Calculated properties

PBEsol gives a neutral Br vacancy in Ba2CN2BrI (Cm) (28-atom cell) a M_tot per cell of 1 Bohr magnetons and a maximum site-projected spin moment of 0.029 Bohr magnetons. PBEsol gives V_{Si} (q = 0) in MnAlSi (Pnma) (supercell size: 24 atoms) a M_tot per cell of 3.999 Bohr magnetons and a maximum site-projected spin moment of 0.849 Bohr magnetons. r2SCAN+rVV10 predicts that V_{P} (q = 0) in Na2Li2SrP2 (R-3m) (supercell size: 49 atoms) (remark: doubtful) has a M_tot per cell of 0.250 Bohr magnetons and a maximum site-projected spin moment of 0.009 Bohr magnetons. TM predicts that Sb_{Ca} in RbCaH2F (P4/mmm) (site fraction 1/6) has a M_tot per cell of 1 Bohr magnetons and a maximum site-projected spin moment of 0.241 Bohr magnetons.